Calculated properties

Q: What does DFT-LDA give for Zr3V2CN4 (space group R-3m, rhombohedral)?
A: The heat of formation is -1.62 eV/atom.

Task: estimate the GGA-PBE result for MoReSe4 (space group Cm, monoclinic) (remark: doubtful: it includes the strain energy of another functional's geometry).
Answer: heat of formation -0.36 eV/atom

Experimentally, WN (phase not stated) has a formation enthalpy of -24 kJ/mol.
Q: What does SevenNet-0 (machine-learned potential) give for WN (space group P63mc)?
A: The heat of formation is -0.22 eV/atom.

Q: What does GGA-PBE give for CuMgO2 (space group P4/mmm, tetragonal) (remark: doubtful: it includes the strain energy of another functional's geometry)?
A: The heat of formation is -1.21 eV/atom.

Task: estimate the GGA-PBEsol result for SiGe (space group Imm2, orthorhombic).
Answer: heat of formation 0.02 eV/atom

Task: estimate the revPBE result for AlScO3 (space group Pm-3m, cubic).
Answer: heat of formation -2.65 eV/atom

Q: What does DFT-LDA give for GaB3N2P2 (space group P3m1, trigonal) (remark: doubtful: it includes the strain energy of another functional's geometry)?
A: The heat of formation is 0.05 eV/atom.

Task: estimate the GGA-PBEsol result for FeCoMnNi (space group Pmmm).
Answer: heat of formation 0.04 eV/atom

When ZrN (Fm-3m) is measured, the formation enthalpy is -87 kcal/mol (298 K).
Q: What does r²SCAN give for rock-salt ZrN (space group Fm-3m) (remark: doubtful: it includes the strain energy of another functional's geometry)?
A: The heat of formation is -1.95 eV/atom.

Q: What does r²SCAN give for GaAlPSb (space group R3m, rhombohedral) (remark: doubtful: it includes the strain energy of another functional's geometry)?
A: The heat of formation is -0.38 eV/atom.

Q: What does MACE-MPA-0 (machine-learned potential) give for BaPbO2 (space group R-3m, rhombohedral)?
A: The heat of formation is -1.56 eV/atom.

Task: estimate the r²SCAN result for Pb2HgH6 (space group I4/mmm, tetragonal).
Answer: heat of formation 0.50 eV/atom

Task: estimate the GGA-PBEsol result for Ti4AlInN2 (space group P-6m2, hexagonal).
Answer: heat of formation -1.26 eV/atom

Q: What does rev-vdW-DF2 give for In4Se3S (space group P-3m1, trigonal) (P-3m1 order with 0% unlike pairs)?
A: The heat of formation is -0.51 eV/atom.

Q: What does GGA-PBEsol give for CdBe3Te4 (space group Cm, monoclinic)?
A: The heat of formation is -0.29 eV/atom.

Task: estimate the PBE+D3(BJ) result for SnGeGaSb3S8 (space group Pm, monoclinic).
Answer: heat of formation -0.27 eV/atom

Q: What does MS2 give for HfGeN2 (space group P4/mmm, tetragonal) (remark: doubtful: it includes the strain energy of another functional's geometry)?
A: The heat of formation is -0.54 eV/atom.

Q: What does GGA-PBE give for MoFeNi2 (space group P4/mmm, tetragonal)?
A: The heat of formation is -0.01 eV/atom.

Task: estimate the r²SCAN result for SrPbNb2O6 (space group P4/mmm, tetragonal) (remark: doubtful: it includes the strain energy of another functional's geometry).
Answer: heat of formation -2.58 eV/atom

Q: What does DFT-LDA give for KScHf2O6 (space group I-42m, tetragonal) (remark: doubtful: it includes the strain energy of another functional's geometry)?
A: The heat of formation is -3.45 eV/atom.

Task: estimate the GGA-PBE result for TaNbN2 (space group P-6, hexagonal).
Answer: heat of formation -1.19 eV/atom

Q: What does GGA-PBEsol give for AgCuN (space group P63/mmc) (started as P63mc)?
A: The heat of formation is 0.75 eV/atom.

Task: estimate the rev-vdW-DF2 result for a two-dimensional (2D) nanosheet of Ge2MnSe4.
Answer: heat of formation -0.28 eV/atom

Q: What does GGA-PBEsol give for LiNbS2 (space group P-3m1, trigonal)?
A: The heat of formation is -1.15 eV/atom.